Task: estimate the DFT (LDA) result for perovskite (BaZrO3)_8 containing 1 Zr-site Al and 1 O-site F (zero-stress geometry in P4, lowest-energy atomic arrangement found, axes chosen so that a_pc ≤ b_pc ≤ c_pc) (remark: not checked against measurements; its symmetry isn't settled; includes local shifts around the defects).
Answer: mean polar displacement of Zr along a 0.000 Å, mean polar displacement of Zr along b 0.000 Å, mean polar displacement of Zr along c 0.036 Å and ionic polarization from formal charges 2.6 μC/cm²

Q: What does r2SCAN+rVV10 give for perovskite (SrZrO3)_8 containing 1 Zr-site Y and 1 O-site F (zero-stress geometry in P1, lowest-energy atomic arrangement found, axes chosen so that a_pc ≤ b_pc ≤ c_pc) (remark: not checked against measurements; includes local shifts around the defects)?
A: The mean polar displacement of Zr along a is 0.017 Å, the mean polar displacement of Zr along b is 0.002 Å and the mean polar displacement of Zr along c is 0.007 Å.